Calculations on neutral platinum on the silver site (PtAg) in tetragonal MnPt₂Ag (P4/mmm, tetragonal) (vs. pure elements, 32 atoms/cell) with DFT (PBEsol) yield a formation energy E_f of -0.07 eV.
Calculations on a two-dimensional structure of VSe₅ with hybrid DFT (HSE06) (remark: doubtful: this k-mesh is coarse for a metal) yield a WF of 4.44 eV.
Calculations on tetragonal Al₂SiS(110) surface (I4̄2d, tetragonal) (t_film = 3.9 Å) with DFT (r2SCAN) yield an ionisation energy of 5.41 eV.
Calculations on an indium atom occupying a copper lattice site (InCu) in melilite-type Sr₂CuSi₂O₇ (on 1 of 4 sublattice sites) with Hartree-Fock yield a net spin magnetization integrated over the cell of 2 μ_B and a max. atomic spin moment ms of 0.947 μ_B.